Simulation summary

Ta4NiPt [I422]
functional: mBEEF
mean atomic volume: 16.0 Å3/atom

Hf6AgSb2, (10-10)-oriented film, about 13 Å thick (on the ordered crystal's own axes)
functional: HSE06 hybrid DFT
density of states within about 0.2 eV of the Fermi energy: 0.606 states/eV per atom

LaYAuZn [F-43m], Ag substituting for Au, 1 in 8
functional: r2SCAN-L
remark: doubtful: it includes the strain energy of another functional's geometry
ΔE_sub: 1.05 eV

Fe2Al [I41/amd], (001) surface, 22.3 Å film
functional: DFT (PBEsol)
density of states within about 0.2 eV of the Fermi energy: 0.804 states/eV per atom
electron spin polarization in an energy window around E_F: -44.33 %
largest on-site spin moment: 2.296 μB

MgTi4O8(001) surface [F-43m], 4.2 Å film
functional: BEEF-vdW
density of states within about 0.2 eV of the Fermi energy: 0.493 states/eV per atom

HfNAt [Pmmn], two-dimensional crystal, 1 layer
functional: r2SCAN+rVV10
remark: doubtful: it includes the strain energy of another functional's geometry
formation energy: -1.68 eV/atom

AuGaSe2 [P42/m], neutral Se vacancy defect (v(Se)), 32-atom cell
functional: DD-r2SCANH
calculated maximum gap around the Fermi energy: 3.280 eV
calculated electronic gap between occupied and empty levels: 3.280 eV

TaV2Fe3 [P4/mmm], neutral Ta vacancy defect (Va(Ta)), 24-atom cell
functional: DFT-LDA
electron spin polarization in an energy window around E_F: 5.91 %
total spin magnetic moment of the cell: 1.793 μB
largest on-site spin moment: 0.248 μB

Ta2WAl(110) surface [P4/mmm], 4.7 Å film
functional: HSE06 hybrid DFT
remark: doubtful
electron work function: 4.98 eV

Cs2MoOF5(100) surface [I4mm], 12.9 Å film
functional: DFT (PBEsol)
IP: 4.23 eV

NbVGe2Sb2 [P4mm], Ti on the Nb site (Ti(Nb)), 1 in 4
functional: PET-MAD-S 1.6 (machine-learned potential)
ΔE_sub: -0.26 eV

SrMn2SiGe [Cmcm]
functional: optB86b-vdW
remark: doubtful: the result may owe much to the strain of another method's geometry
net magnetization: 1.24 μB per atom

V4SiSb2(101) surface [I4/mcm], 10.5 Å film
functional: DFT (PBEsol)
surface energy per unit area: 1.83 J/m2

SrMgZnGa2 [I-4m2]
functional: optB88-vdW
remark: doubtful: it includes the strain energy of another functional's geometry
formation energy: -0.42 eV/atom

Ti3ZnCN [P-3m1], Se on the C site (Se(C)), 1 in 8
functional: SevenNet-0 (machine-learned potential)
ΔE_sub: 1.48 eV

Y2SnN [P63/mmc], C on the N site (C(N)), 1 in 8
functional: r2SCAN meta-GGA
density of states within about 0.4 eV of the Fermi energy: 0.336 states/eV per atom

rock-salt scandium arsenide(001) surface [Fm-3m], 8.1 Å film
functional: r2SCAN meta-GGA
electron work function: 4.08 eV

In2Ga2Al3N7 [R3m]
functional: HSE06 hybrid DFT
formation energy: -0.68 eV/atom

La3NTeSe(110) surface [P21/m], 7.6 Å film
functional: DFT-LDA
remark: doubtful: it includes the strain energy of another functional's geometry
surface energy per unit area: 0.81 J/m2

Ga2Al2AsSb3(010) surface [Cm], 10.7 Å film
functional: r2SCAN meta-GGA
electron affinity (EA): 4.16 eV

tantalum digermanide [P6222], Na on the Ta site (Na(Ta)), 16.7% Na
functional: DFT-LDA
density of states within about 0.4 eV of the Fermi energy: 0.356 states/eV per atom

Co3Ni2Cu5 [P3m1], Fe on the Cu site (Fe(Cu)) (site 1 of 5), 20% Fe
functional: DFT (PBEsol)
density of states within about 0.4 eV of the Fermi energy: 0.855 states/eV per atom
electron spin polarization in an energy window around E_F: -51.83 %
total spin magnetic moment of the cell: 8.207 μB
largest on-site spin moment: 2.263 μB

Ca2RhIn3 [R-3m], neutral Ca-on-Rh antisite, 24-atom cell, from the pure elements
functional: SevenNet-0 (machine-learned potential)
remark: doubtful: the cell, or its vacuum, may be too small for this result
formation energy E_f: 0.86 eV

Hf4Pt3Au [Pm], Hg on the Au site (Hg(Au)), 1 in 4
functional: DFT (PBEsol)
density of states within about 0.4 eV of the Fermi energy: 0.653 states/eV per atom

HfPt2S3Se3, N substituting for S (site 2 of 3) in a sheet, 1 in 9
functional: HSE06 hybrid DFT
remark: doubtful
electron affinity (EA): 5.12 eV

CaMgAgGa(110) surface [F-43m], 7.3 Å film
functional: HSE06 hybrid DFT
electron work function: 3.53 eV

WMn2Si [P4/mmm], neutral Si vacancy defect (v(Si)), 32-atom cell, from the pure elements
functional: DFT (PBEsol)
remark: doubtful
formation energy E_f: 4.34 eV

V2WMoTe8 [Pmm2], Se on the Te site (Se(Te)) (next to 2 Mo and 1 V), 1 in 16
functional: HSEsol
remark: doubtful: the k-mesh, or the interpolation on it, may be too coarse
total spin magnetic moment of the cell: 3.744 μB
largest on-site spin moment: 1.715 μB

LaPdZnGe2 [I-4m2], neutral La antisite on the Pd site (La(Pd)), 25-atom cell
functional: HSE06 hybrid DFT
remark: doubtful: the average over energy may be far from the value at the Fermi level itself, and can even change the other way
density of states within about 0.4 eV of the Fermi energy: 0.255 states/eV per atom

Co7Pd [P-6m2], neutral Co vacancy defect (v(Co)) (site 3 of 3), 24-atom cell, Co-rich
functional: r2SCAN+rVV10
remark: doubtful: it includes the strain energy of another functional's geometry
formation energy E_f: 1.79 eV

Pb8Sn2S8TeSe [Amm2]
functional: WC
remark: doubtful: it includes the strain energy of another functional's geometry
excess enthalpy over a mechanical mixture of I4mm Pb4SnS4Se and I4mm Pb4SnS4Te: 8.052 meV per atom

NaAlSe2 [I-42d], P substituting for Se, 1 in 16
functional: PBEsol+SOC
total spin magnetic moment of the cell: 0.998 μB
largest on-site spin moment: 0.317 μB
maximum magnitude of the site-projected orbital moment: 0.001 μB